First-principles data

compound	symmetry	case	functional	remark	defect formation energy [eV]
Ge3N4	P31c	neutral N vacancy (site 1 of 4), 28-atom cell, N-rich	RPBE	doubtful: it includes the strain energy of another functional's geometry	1.54
SnSiO4	I41/amd	neutral Sn vacancy, 36-atom cell, from the pure elements	MACE-MPA-0 (machine-learned potential)	-	10.56
In2GaAlAs4	Pmm2, no. 25	neutral aluminum-on-arsenic antisite (Al_{As}) (next to 2 Al and 2 Ga), 32-atom supercell, elemental reference states	DFT-PBEsol	-	2.78
HfSiC2	P3m1	neutral Si vacancy (site 2 of 3), 36-atom cell, from the pure elements	DFT-PBE	doubtful: it includes the strain energy of another functional's geometry	6.26
ScIn3Al2N6	P3m1, no. 156	neutral nitrogen vacancy (V_{N}) (next to 1 In and 3 Sc), 36-atom supercell, elemental reference states	DFT-PBE	-	2.89
ordered Sn0.25Ge0.75	P3m1, no. 156	neutral germanium vacancy (V_{Ge}) (next to 4 Ge), 36-site supercell, μ_Ge at the Ge-rich limit	DFT-PBEsol	-	0.97
A15 Nb3Ga	Pm-3n	neutral Ga vacancy, 32-atom cell, Nb-rich	DFT-PBE	-	2.92
A15 Cr3Ge	-	neutral germanium vacancy (V_{Ge}), 32-site supercell, μ_Cr at the Cr-rich limit	DFT-PBE	doubtful: it includes the strain energy of another functional's geometry	2.49
ordered Sn0.25Si0.75O2	Immm, no. 71	neutral tin-on-silicon antisite (Sn_{Si}) (4-fold site), 36-atom supercell, elemental reference states	PW91	doubtful: it includes the strain energy of another functional's geometry	3.78
Cd2Mn3O8	P63mc	neutral Cd vacancy (6-fold site), 26-atom cell, from the pure elements	DFT-PBE	-	3.55
MgPb3I8	P2/m	neutral Pb vacancy (site 2 of 2), 24-atom cell, from the pure elements	SevenNet-l3i5 (machine-learned potential)	doubtful: it includes the strain energy of another functional's geometry	1.93
fluorite-type CoSi2	Fm-3m	neutral Si vacancy, 24-atom cell, Si-rich	DFT (LDA)	-	2.78